{"compound": "Co1 Ge2 Ir1", "space_group": "Pmc2_1, No. 26", "method": "SevenNet-l3i5 (machine-learned potential)", "remark": "without LO-TO splitting", "ω_max(Γ) [cm^-1]": 271}